DFT results

Compound  Symmetry  System  Theory  Remark  Result  lab value
In3Co2Hf3  P-62m  -  r2SCAN  -  shear elastic modulus 69 GPa; Young modulus 175 GPa  -
W2CuLi2O8  P-1  neutral O vacancy, O-rich  r2SCAN+U  -  energy of formation 3.61 eV  -
IrCo2  Cm  dilute Li solute  r2SCAN  -  solution enthalpy ΔH_sol of lithium 0.08 eV; Li solution enthalpy at saturation 0.87 eV; ΔV per Li atom 1.1 Å^3  -
Sr8Ca15VSb16  Cm  -  HSEsol  -  heat of formation -1.13 eV atom⁻¹  -
Nb3Al2C  P4132  -  r2SCAN  -  shear elastic modulus 123 GPa; Young modulus 307 GPa  -
AgHg2BSe4  I-42m  -  HSE06  -  calculated smallest direct band-gap energy Eg,dir 1.03 eV  -
ScSeBr  Pmmn  H at an interstitial site  the study of a defect (r2SCAN+rVV10, against HSE06's band edges)  -  E_form (mid-gap Fermi level, growth conditions favoring the defect) 1.73 eV  -
V2TiC2  Immm  (011)-oriented surface  r2SCAN  -  surface energy per unit area 2.75 J m⁻²  -
KY2CuS4  Cmcm  -  r2SCAN+rVV10, without spin-orbit coupling, averaged at 300 K, over all directions  -  average hole effective mass 0.93 m_e  -
CsDyZnSe3  Cmcm  -  r2SCAN  4f moments left out  net magnetic moment μ 0.00 Bohr magnetons per atom  -
SnZnLi2O4  I-4m2  (100)-oriented surface  r2SCAN  -  *H2O adsorption energy ΔE from r2SCAN -0.74 eV  -
beta-CrK2O4  -  -  r2SCAN+rVV10  -  shear elastic modulus 16 GPa; Young modulus 41 GPa  -
In3Sr  P63/mmc  (0001)-oriented surface  r2SCAN  -  E_vac − EF 3.26 eV  -
YBaF5  C2/c  -  r2SCAN  -  crystallographic density Dx 5.09 g/cm³; ΔE vs. competing phases 8 meV per atom; E_coh 5.89 eV atom⁻¹  -
NbPd23Sr8O32  Imm2  (100)-oriented surface  r2SCAN  -  surface energy per unit area 1.54 J m⁻²  -
Sr7PbRh8Te8O48  P1  -  r2SCAN  the magnetic order is undecided  largest atomic magnetic moment 0.50 Bohr magnetons; μ0M 0.02 T; energy of the lowest non-ferromagnetic order relative to the ferromagnetic state -1 meV per magnetic atom  -
BiBeHf  P4/nmm  -  r2SCAN+rVV10  -  volume 21.2 A^3/atom  -
Mg3Al4Mo(HPO4)4(PO4)4·8H2O  P1  (100)-oriented surface  r2SCAN  may be polar  surface energy per unit area 0.69 J m⁻²  -
ZrSc3O  Cm  (010)-oriented surface  r2SCAN  -  surface energy per unit area 1.51 J m⁻²  -
TiRaO3  R3m  -  G₀W₀@r2SCAN  -  calculated G₀W₀ gap 4.61 eV  -
SnHf2O6  C2/m  -  r2SCAN+U (on a learned potential's structures, which DFT didn't relax again where its forces were small, with any size correction from that potential's own relaxations)  here with no correction for the supercell's size  3D percolation barrier for vacancy-mediated O migration 1.46 eV  -
Sr3As2O8  R-3m  -  HSE06  -  heat of formation -2.37 eV atom⁻¹  formation enthalpy -800.7 kcal/mol (single crystal, 298 K)
Zn12Mg11SrSe24  Pm  -  HSEsol  -  net magnetic moment μ 0.00 Bohr magnetons per atom  -
ordered Mg0.5Cd0.5Te  P3m1  -  r2SCAN+rVV10  -  net magnetic moment μ 0.00 Bohr magnetons per atom  -